CdSe (space group #136), +2.4% shear strain between [110] and [001] by hybrid DFT (HSE06) => minimum optical phonon frequency ω_min at the Γ point (imaginary modes negative) 17.52 cm^-1
Ba2Tl2O5 (space group #46), +2.4% biaxial strain in the (001) plane, other dimensions held by DFT-PBEsol => minimum optical phonon frequency ω_min at the Γ point (imaginary modes negative) -269.5 cm^-1